At the r²SCAN level, a complex of Fe incorporated on the Ga sublattice and a N vacancy in GaN (total spin moment of 4 μB in the 0 charge state and 3 μB in the -1 charge state) (remark: such values missed their lab check) shows a relaxation energy (charge 0, from the geometry of charge -1) of 0.71 eV, a Huang Rhys factor (charge 0, from the geometry of charge -1) of 26, an effective phonon energy (charge 0, along the 0/-1 configuration coordinate) of 23 meV, a relaxation energy (charge -1, from the geometry of charge 0) of 0.73 eV, a Huang Rhys factor (charge -1, from the geometry of charge 0) of 23 and an effective phonon energy (charge -1, along the 0/-1 configuration coordinate) of 28 meV.
At the HSE level, a complex of Ag incorporated on the Zn sublattice and N incorporated on the O sublattice in ZnO (charge +3, spin 1/2, about Cs symmetry, nucleus: O with 3 Zn at 1.93 to 2.02 Å and 1 Ag at 2.00 Å, 3.11 Å from the atom with the most spin, mean of 2 alike) shows a net p spin on the atom (in its PAW sphere) of -0.039 electrons.
At the DD-r2SCAN level, a complex of La incorporated on the Hf sublattice and Nb incorporated on the Hf sublattice in monoclinic HfO$_2$ (space group P2$_1$/c, monoclinic) (lowest-energy configuration for each charge state) (remark: the supercell may bias an open shell's anisotropy; not checked against measurements) shows a lowest principal value of the elastic dipole (positive if it expands the crystal) (charge +1, Fermi level at the valence band top) of 6.4 eV, a middle principal value of the elastic dipole (positive if it expands the crystal) (charge +1, Fermi level at the valence band top) of 15.5 eV and a highest principal value of the elastic dipole (positive if it expands the crystal) (charge +1, Fermi level at the valence band top) of 23.4 eV.
At the r2SCAN on r2SCAN+rVV10 geometries level, a surface Si atom (bonded to 4 Ni and Si, and to N of the adsorbate; 0.1 Å above the adsorbate-free surface's top heavy atom; one of 2 alike) beside intact adsorbed Hf(NMe2)4 on clean NiSi(010) (Pnma setting, b the shortest axis) (surface coverage 0.44 nm⁻²) (remark: the thin slab distorts; the surface is metastable, as it has a lower form; partly dissociated, with a bond stretched by over 18%) shows a Bader charge of Si (ground state) of 0.85 e and a Bader charge of Si (with the core hole, counting its charge) of 0.11 e.
According to r2SCAN with a full core hole, an O atom (neighbours Ga at 1.92 Å (which has 5 O), Zn at 1.94 Å (4 O), Zn at 2.08 Å (5 O), In at 2.36 Å (6 O)) in amorphous InGaZnO4 (cooled at 270 K/ps) (defect-free, quenched sample 7, 1 eV broadening, energy scale calibrated to ZnO's measured peak) (remark: not checked against measurements; a learned potential made the glass) has a peak cross-section of the O K-edge absorption (1st of 3 peaks) of 1.10 Mb, a peak cross-section of the O K-edge absorption (2nd of 3 peaks) of 0.72 Mb and a peak cross-section of the O K-edge absorption (3rd of 3 peaks) of 0.66 Mb.
According to HSE, near-interface C_O plus H in an a-Al$_2$O$_3$/a-InGa$_3$Zn$_2$O$_8$ stack (d$_{int}$ = 5.9 Å (in a-InGa$_3$Zn$_2$O$_8$, from interface #1)) (remark: one site in one model; shallow levels aren't counted; the passivant doesn't stay bonded at the defect; includes a wider rearrangement of the stack; its depth differs with its charge) has a stable charge across the gap of amorphous InGa3Zn2O8 of 7 e.
According to ωB97M-V/SMD//B3LYP-D4, the first transition state in the aqueous cleavage of the Si-Si bond of SiH2-SiH2 in the ring SiH2(SiH2)4 (a cluster model of amorphous silicon) by water (3 further explicit waters, in pure water, direct path with no adduct; at this point: Si-O forms, Si-Si breaks and 2 H transfers) has a Si-Si Wiberg bond order (bond to the leaving group) of 0.36, an intrinsic atomic orbital charge on the central Si of 0.70 e, an intrinsic atomic orbital charge on the leaving Si of -0.24 e and a Si-O Wiberg bond order (forming bond) of 0.55.
According to PBE0-D3(BJ)/SMD//B3LYP-D4, H$_3$O⁺-assisted Si–O bond cleavage by HF in the low-k organosilicate cluster model Si(OSiH$_3$)$_2$(CH$_3$)-OSiH$_3$ in aqueous solution (explicit solvation by 3 extra waters, 1 molar etchant in preassociated form, associative channel) (remark: this method missed its lab check; the change with temperature is unreliable) has a log10 of the Eyring rate per bond in s⁻¹ (80 °C, 1 mol/L of preassociated etchant) of -2.3.
At the optB86b-vdW on r2SCAN geometries level, Mo incorporated on the Pt sublattice in cubic PtAl$_2$ (space group Fm-3m, cubic) (chemical-potential range limited by precipitation of the pure elements or by vacancies forming spontaneously, without other compounds as competing phases) (remark: not checked against measurements) shows a solution energy (Pt-rich, Mo from bulk Mo) of 4.32 eV and a solution energy (Al-rich, Mo from bulk Mo) of 1.66 eV.
According to optB88-vdW//rev-vdW-DF2, Al(EtCp)(CH3) adsorbed on Al-terminated Ni2Al3(10-11) (remark: the same calculation in rev-vdW-DF2 missed its lab check; an adsorbate's ring lies on the surface, and has nearly left its metal) has a formation energy (against Al(s), CH4(g) and H2(g)) of 5.95 eV.
According to RPBE//rev-vdW-DF2, CH3CHCH2 adsorbed on Al/Cu-terminated η2-CuAl(001) (axes b < c < a) (remark: the same calculation in rev-vdW-DF2 missed its lab check) has an adsorption energy (negative if bound) of -0.57 eV and a formation energy (against CH4(g) and H2(g)) of 2.47 eV.
At the LAK on r2SCAN geometries level, an O atom (bonded to 2 Ga and 1 Zn; 3.77 Å from the defect) at an O vacancy (charge +2; the missing O was bonded to 1 Ga and 3 Zn; nearest metals Zn at 2.3 Å, Zn at 2.4 Å, Zn at 2.7 Å, Ga at 3.0 Å and Ga at 3.5 Å) in amorphous Ga-Zn oxide (Ga:Zn = 1:2) (remark: such values missed their lab check; a learned potential made the glass) shows a quadrupole coupling C_Q of ¹⁷O of 4.87 MHz.
According to HISS, a complex of substitutional Bi and substitutional P in Ge (total spin moment of 1 μB in the +1 charge state and 0 μB in the 0 charge state) (remark: one charge is never the lowest (negative U); it has rearranged away from the named sites; such values missed their lab check) has a relaxation energy (charge +1, from the geometry of charge 0) of 0.68 eV and a relaxation energy (charge 0, from the geometry of charge +1) of 0.42 eV.
According to r2SCAN on HSE06 geometries, a complex of C incorporated on the O sublattice and Nb incorporated on the Zr sublattice in monoclinic ZrO$_2$ (space group P2$_1$/c, monoclinic) (charge 0, spin 1/2, on the O site with 4 Zr at a mean 2.21 Å, about C1 symmetry, nucleus: Zr with 6 O at 2.04 to 2.32 Å and 1 C at 2.27 Å, 2.27 Å from the atom with the most spin) (remark: not checked against measurements; this charge is never the stable one) has a quadrupole coupling eQVzz/h of ⁹¹Zr of -26.6 MHz.
According to ωB97X-D3(BJ), the gas-phase oxidative addition Ru(chd)(CO)2 + GeH4 → RuH(GeH3)(chd)(CO)2 (chd: 1,3-cyclohexadiene) (remark: a species has a lower, rearranged form) has a Hirshfeld charge on the Ru in the product of 0.25 e.
At the HSE06 on r2SCAN geometries level, an O atom (bonded to 3 In; 2.64 Å from the defect) at interstitial H (charge -1; as H on metal; nearest metals In at 1.8 Å, In at 1.9 Å, In at 3.0 Å, In at 3.5 Å and Zn at 3.6 Å) in amorphous indium-zinc oxide (5:1 In:Zn) (remark: such values missed their lab check; a learned potential made the glass; usually not the lowest form at this charge) shows a quadrupole coupling C_Q of ¹⁷O of 5.28 MHz.
According to rev-vdW-DF2, the bond-breaking step N$_2$O* → N$_2$* + oxygen adatom on ruthenium (0001) with a preadsorbed CH$_2$CHCH$_2$ density of 2.9 nm⁻² (1.02 nm² of surface per periodic cell) has a N-O distance in the transition state (breaking bond) of 1.68 Å, a magnitude of the transition state's imaginary frequency (rigid slab) of 423 cm-1, a net Bader charge on the adsorbate in the transition state of -1.30 e and a zero-point correction to the forward barrier of -0.03 eV.
At the r2SCAN+rVV10 on rev-vdW-DF2 geometries level, an ordered monolayer of the thiol C10H5F17S (R-SH → RS* + ½ H2, R = 1H,1H,2H,2H-perfluorodecyl) on unmodified aluminum (111) (remark: this kind of calculation missed its lab check) shows a packing density with the lowest energy per molecule (out of 2.42, 2.9 and 3.63) of 3.63 molecules/nm².
At the PBEsol + Kubo-Greenwood level, amorphous Ni$_{48}$Al$_{12}$O$_{40}$ (a-Ni$_{48}$Al$_{12}$O$_{40}$) (melt-quenched, collinear FM start, phonons neglected, parallel-resistor sum over the spin channels) (remark: this method missed its lab check on glasses; spin mixing could raise it; the true value may be far higher, owing to localization; functionals differ widely on it; its elements have begun to separate, so it may depend on the cell's size; a learned potential made the glass) shows a residual resistivity of 422 μΩ cm.
According to r²SCAN, an extra Ti atom in amorphous SiOₓ with x = 1.5 (q = 0, mean over supercells) (remark: the glass is a bond-switching model) has a net spin moment (at the start of migration) of 2 μB, a distance from Ti to its nearest atom (at the start of migration) of 1.86 Å and a strain energy of the glass (at the start of migration) of 4.46 eV.
According to G0W0@ωB97X-D3(BJ)//ωB97X-D3(BJ), gaseous Si2H5 (name: disilanyl radical) (remark: not checked against measurements) has a binding energy of occupied level 1 (counted from the highest, with levels of like energy grouped) of 8.5 eV, a binding energy of occupied level 2 (counted from the highest, with levels of like energy grouped) of 11.0 eV, a binding energy of occupied level 3 (counted from the highest, with levels of like energy grouped) of 11.3 eV, a binding energy of occupied level 4 (counted from the highest, with levels of like energy grouped) of 12.5 eV, a binding energy of occupied level 5 (counted from the highest, with levels of like energy grouped) of 12.8 eV and a binding energy of occupied level 6 (counted from the highest, with levels of like energy grouped) of 13.2 eV.
At the ωB97M-V//r2SCAN+rVV10 level, a neutral P atom on N's site in GaN(000-1):H (fractional H surface coverage 0.75, slab supercell with 1.05 nm² surface area per side) (remark: r2SCAN+rVV10 missed its lab check) shows a segregation energy from the fifth atomic layer to the top atomic layer (a covered site) (negative if favourable) of -0.43 eV, a segregation energy from the fifth atomic layer to the top atomic layer (a threefold site) (negative if favourable) of -2.08 eV and a segregation energy from the fifth atomic layer to the third atomic layer (negative if favourable) of -0.30 eV.
According to ωB97M-V/SMD//B3LYP-D4 with 12 explicit outer waters, the one-electron reduction of aqueous [MoOF(OH)$_3$(H$_2$O)]⁻ to [MoF(OH)$_5$]²⁻ (remark: the method's mean absolute error on like measurements is 0.19 V) has a standard reduction potential vs SHE of -0.85 V.
At the PBEsol on HSE06 geometries level, a complex of C incorporated on the O sublattice and F incorporated on the O sublattice in alpha-Al$_2$O$_3$ (q = 0, S = 1/2, approximately C1 symmetry) shows a net spin on all the Al atoms of 0.11 electrons, a net spin on all the C atoms of 0.70 electrons, a net spin on all the F atoms of 0.00 electrons and a net spin on all the O atoms of 0.19 electrons.
According to r2SCAN+rVV10, the O$_2$/H-diamond(111) adsorption system (one H per top C atom) (molecular adsorbate, areal density 1.14 nm⁻²) (remark: the gap nearly closes, so it's sensitive to the cell and method) has a deformation energy of the surface of 0.00 eV, a deformation energy of the adsorbate of 0.00 eV, an interaction energy of the deformed adsorbate and surface of -0.10 eV, a nonlocal dispersion term of the adsorption energy of -0.08 eV, a zero-point energy change on adsorption of 0.00 eV and a highest harmonic wavenumber of the adsorbate of 1500 cm-1.
According to BEEF-vdW on rescaled rev-vdW-DF2 geometries, outward diffusion of Cl at the Sc-terminated ScSi(010) surface (axes c < a < b, 1.7 Cl atoms/nm², from its most stable site 2.15 to 4.3 Å deep to that on the surface) (remark: not checked against measurements; metastable, as a structure with a displaced host atom lies over 1 eV lower; the saddle leads to a state with a displaced host atom; not the effective barrier, as the route passes a lower minimum that would trap the atom) has an energy of the saddle point relative to the starting site (without zero-point energy) of 1.35 eV.
At the ωB97X-D3(BJ) level, the product complex for the gas-phase ligand-exchange reaction WF$_6$ + Ga(CH$_3$)$_3$ → W(CH$_3$)F$_5$ + Ga(CH$_3$)$_2$F (spin multiplicity 1) shows a Ga-F distance (bond that the reaction forms) of 1.97 Å and a Ga-F Mayer bond order (bond that the reaction forms) of 0.41.
According to PBEsol on HSE06 geometries, a complex of Sc incorporated on the Si sublattice and vanadium incorporated on the Si sublattice in 4H-SiC (space group P6$_3$mc, hexagonal) (4H polytype, charge -1, spin 1/2, on the quasi-cubic site of Si and the quasi-cubic site of Si, about C1 symmetry, nucleus: V with 4 C at 1.88 to 2.00 Å, part of the defect and with the most spin) (remark: not checked against measurements) has a quadrupole coupling eQVzz/h of ⁵¹V of -3.53 MHz.
According to rev-vdW-DF2, HF adsorbed on Ir(100) (remark: this method missed its lab check) has an adsorption energy (negative if bound) of -0.18 eV.
At the r2SCAN+rVV10 level, aniline adsorbed on α-cristobalite SiO2(101) with 4.9 Cl per nm² (molecular adsorbate, areal density 0.61 nm⁻²) shows a deformation energy of the surface of 0.03 eV, a deformation energy of the adsorbate of 0.00 eV, an interaction energy of the deformed adsorbate and surface of -0.45 eV and a nonlocal dispersion term of the adsorption energy of -0.28 eV.
According to ωB97M-V//r2SCAN+rVV10, the etch reaction MgF2(s) + 2 Hacnac(g) → Mg(acnac)2(g) + 2 HF(g) (acnac = 4-iminopent-2-en-2-olate) of MgF$_2$(s) (space group P42/mnm) (remark: only r2SCAN+rVV10 has a lab check's verdict) has an overall reaction energy per atom removed of 3.22 eV.
At the harmonic transition-state theory on optB88-vdW//rev-vdW-DF2 level, SiH$_3$N(CH$_3$)$_2$* → SiH$_2$N(CH$_3$)$_2$* + H* on a RuSi(110) slab (CsCl type, Ru/Si-terminated) with a preadsorbed Cl coverage of 7.2 nm⁻² (0.97 nm² of surface per periodic cell) (remark: the same calculation in rev-vdW-DF2 missed its lab check on clean surfaces' barriers; the surface itself rearranges; the layer rearranges into a higher form than its reference, and a lower one may exist; the barrier may be too high, as the path starts above the reactants' lowest state; may be too fast, as any rise to the separated fragments isn't counted) shows a log10 of the forward rate constant in s⁻¹ (200 °C) of 6.5, a log10 of the forward rate constant in s⁻¹ (300 °C) of 7.7 and a log10 of the forward rate constant in s⁻¹ (400 °C) of 8.5.